{"formula": "Nb3NiC", "sg": "No. 63", "xc": "r2SCAN meta-GGA", "width of hyperbolic range [eV]": 0.00, "mean interband ε2 from 800 to 2500 nm": 46}
{"formula": "La2CoB10", "sg": "Pbam", "xc": "r2SCAN meta-GGA", "states at the Fermi level [per eV per atom]": 0.21}
{"formula": "La2NiMnO6", "sg": "P21/c", "xc": "r2SCAN+U", "mean electron effective mass [electron masses]": 1.30}
{"formula": "Y4AgBiS8", "sg": "No. 160", "xc": "r2SCAN+rVV10 shifted to the HSE06 gap", "onset of direct absorption at 1 per μm [eV]": 2.99, "calculated onset above band gap [eV]": 0.20, "onset of direct absorption at 10 per μm [eV]": 3.37, "direct absorption at 589 nm [per μm]": 0.00, "efficiency of an ideal solar cell 0.5 μm thick by direct absorption [%]": 4.5}
{"formula": "Y2Pd4AlSn", "sg": "No. 164", "xc": "r2SCAN meta-GGA", "interband ε2 (3 eV)": 8.9, "interband ε2 (5 eV)": 7.7}
{"formula": "CaIrZnAl", "sg": "No. 38", "xc": "r2SCAN meta-GGA", "interband ε2 (0.5 eV)": 92, "interband ε2 (0.75 eV)": 60, "interband ε2 (1 eV)": 31, "interband ε2 (1.25 eV)": 24, "interband ε2 (1.5 eV)": 21, "interband ε2 (2 eV)": 17}
{"formula": "CsTl4Cl5", "sg": "No. 71", "xc": "r2SCAN+rVV10 shifted to the HSE06 gap", "onset of direct absorption at 1 per μm [eV]": 3.63, "calculated onset above band gap [eV]": 0.09, "onset of direct absorption at 10 per μm [eV]": 4.22, "direct absorption at 589 nm [per μm]": 0.00, "efficiency of an ideal solar cell 0.5 μm thick by direct absorption [%]": 0.8}
{"formula": "BaAuO2", "sg": "No. 12", "xc": "r2SCAN meta-GGA", "nearest neighbours (Au–O) [Å]": 2.02, "nearest neighbours (Ba–O) [Å]": 2.71}
{"formula": "Zr3Ni2Zn3", "sg": "No. 189", "xc": "r2SCAN meta-GGA", "remark": "metallic, and in good metals electrons carry most of the heat", "bulk over shear modulus": 3.15, "longitudinal sound speed [km/s]": 4.92, "transverse sound speed [km/s]": 2.32, "mean sound speed [km/s]": 2.61, "Debye temperature [K]": 304, "minimum lattice thermal conductivity [W/(m K)]": 0.81}
{"formula": "Sc2Au8Zn", "sg": "No. 71", "xc": "r2SCAN meta-GGA", "interband ε2 (3 eV)": 11, "interband ε2 (5 eV)": 6.4}
{"formula": "Rb2HgZr3O8", "sg": "No. 160", "xc": "r2SCAN meta-GGA", "field gradient Vzz (Zr) [×10²¹ V/m²]": 12.2, "field gradient's asymmetry (Zr)": 0.53, "quadrupole coupling size (Zr) [MHz]": 52.1, "highest NQR line (Zr) [MHz]": 14.9}
{"formula": "Ba6PtRu2O12Cl2", "sg": "No. 164", "xc": "r2SCAN meta-GGA", "electron density of states mass [m_e]": 5.7, "effective density of conduction states at 300 K [per cm³]": 3.4e+20, "distance to the next conduction band of its spin [eV]": 0.03, "hole mass [m_e]": 8.3, "hole density of states mass [m_e]": 9.0, "effective density of valence states at 300 K [per cm³]": 6.8e+20}
{"formula": "La2RhIrSn4", "sg": "No. 38", "xc": "r2SCAN meta-GGA", "electrons per atom (filled shells, Ir 5d)": 8.2, "band centre from the Fermi level (filled shells, Ir 5d) [eV]": -2.57, "electrons per atom (filled shells, Sn 5s)": 1.3, "band centre from the Fermi level (filled shells, Sn 5s) [eV]": -7.82, "electrons per atom (filled shells, Sn 5p)": 2.7, "band centre from the Fermi level (filled shells, Sn 5p) [eV]": -2.93}
{"formula": "SrAu6Ge", "sg": "No. 166", "xc": "r2SCAN meta-GGA", "interband ε2 (0.5 eV)": 28, "interband ε2 (0.75 eV)": 35, "interband ε2 (1 eV)": 33, "interband ε2 (1.25 eV)": 29, "interband ε2 (1.5 eV)": 28, "interband ε2 (2 eV)": 20}
{"formula": "Co3GaC", "sg": "No. 221", "xc": "r2SCAN meta-GGA", "volume [Å³ per atom]": 10.4}
{"formula": "MgZn2Ga5", "sg": "No. 71", "xc": "r2SCAN meta-GGA", "colour CIELAB (L*)": 93, "colour CIELAB (a*)": 0.00, "colour CIELAB (b*)": 1, "colour CIELAB (C*)": 1}
{"formula": "SrAg3Co4O12", "sg": "No. 204", "xc": "r2SCAN+U", "interband ε2 (0.5 eV)": 11, "interband ε2 (0.75 eV)": 14, "interband ε2 (1 eV)": 12, "interband ε2 (1.25 eV)": 8.5, "interband ε2 (1.5 eV)": 6.7, "interband ε2 (2 eV)": 8.4}
{"formula": "DyAs", "sg": "No. 225", "xc": "r2SCAN meta-GGA", "mean Bader charge (Dy) [e]": 1.73, "mean Bader charge (As) [e]": -1.73}
{"formula": "Sc2CoRh", "sg": "No. 123", "xc": "r2SCAN meta-GGA", "mean interband ε2 from 800 to 2500 nm": 37}
{"formula": "TiMoFe4", "sg": "F-43m", "xc": "r2SCAN meta-GGA", "bulk modulus [GPa]": 163}
{"formula": "SrNi2Sn2", "sg": "C2/m", "xc": "r2SCAN meta-GGA", "unscreened plasma energy of free electrons [eV]": 4.32, "least unscreened plasma energy over polarisations [eV]": 4.09, "lowest plasmon [eV]": 12.60, "plasmonic quality −ε1/ε2 at 633 nm": 0.43, "sunlight absorbed by an opaque piece [%]": 44, "daylight through a 10 nm film [%]": 42}
{"formula": "AgCd(SO4)2", "sg": "C2/m", "xc": "r2SCAN shifted to the HSE06 gap", "calculated onset above band gap [eV]": 0.28, "onset of direct absorption at 10 per μm [eV]": 1.89, "efficiency of an ideal solar cell 0.5 μm thick by direct absorption [%]": 21.9}
{"formula": "CsNdS2", "sg": "No. 166", "xc": "r2SCAN+rVV10", "elastic constant (C11) [GPa]": 81.6, "elastic constant (C12) [GPa]": 23.5, "elastic constant (C13) [GPa]": 26.3, "elastic constant (C33) [GPa]": 81.7, "elastic constant (C44) [GPa]": 25.6, "elastic constant (C14) [GPa]": 10.1}
{"formula": "Sr3Ag4Sn4", "sg": "No. 71", "xc": "r2SCAN meta-GGA", "nearest neighbours (Ag–Sn) [Å]": 2.73, "nearest neighbours (Sr–Ag) [Å]": 3.48, "nearest neighbours (Sr–Sn) [Å]": 3.48}
{"formula": "FrCeAgTe3", "sg": "P21/m", "xc": "r2SCAN+rVV10", "volume [Å³ per atom]": 38.5}
{"formula": "CaCuW2O8", "sg": "No. 2", "xc": "r2SCAN+U", "field gradient Vzz (Ca) [×10²¹ V/m²]": 4.24, "field gradient's asymmetry (Ca)": 0.23, "quadrupole coupling size (Ca) [MHz]": 4.18, "highest NQR line (Ca) [MHz]": 0.891, "field gradient Vzz (Cu) [×10²¹ V/m²]": -13.2, "field gradient's asymmetry (Cu)": 0.14}
{"formula": "TlTaBr6", "sg": "No. 15", "xc": "r2SCAN+rVV10", "mean Bader charge (Tl) [e]": 0.74, "mean Bader charge (Ta) [e]": 2.31, "mean Bader charge (Br) [e]": -0.51}
{"formula": "Nd4BI3Cl2", "sg": "No. 12", "xc": "HSE06 hybrid DFT", "remark": "4f levels left out", "calculated band gap [eV]": 0.00}
{"formula": "Sr2CoRuO6", "sg": "C2/m", "xc": "HSE06 hybrid DFT", "calculated band gap [eV]": 2.16}
{"formula": "Ti2Co2Ni", "sg": "No. 63", "xc": "r2SCAN meta-GGA", "field gradient Vzz (Ni) [×10²¹ V/m²]": 2.68, "field gradient's asymmetry (Ni)": 0.77, "quadrupole coupling size (Ni) [MHz]": 10.5, "highest NQR line (Ni) [MHz]": 5.75}
{"formula": "Ti3Mn2Al", "sg": "No. 123", "xc": "r2SCAN meta-GGA", "formation energy [eV per atom]": -0.25}
{"formula": "KCeMnWO6", "sg": "R3m", "xc": "HSE06 hybrid DFT", "calculated least direct gap [eV]": 2.96}